DFT results

clean Si(001)-2×1, strained by +3.0% in its plane, reaction SiH2Cl2(g) → SiHCl2* + H* (dissociative adsorption) at the two atoms of one dimer (bare Si and bare Si), 2.51 nm² cell
functional: transition-state theory on RPBE//r²SCAN+rVV10
remark: r2SCAN+rVV10 missed its lab check on barriers
log₁₀ of the rate of crossing the barrier from the gas, per free site, in s⁻¹, at p = 1 Torr and T = 400 °C: -1.4
log₁₀ of the rate of crossing the barrier from the gas, per free site, in s⁻¹, at p = 1 Torr and T = 600 °C: -0.8
log₁₀ of the rate of crossing the barrier from the gas, per free site, in s⁻¹, at p = 1 Torr and T = 800 °C: -0.3
log₁₀ of the rate of crossing the barrier from the gas, per free site, in s⁻¹, at p = 1 Torr and T = 1000 °C: 0.0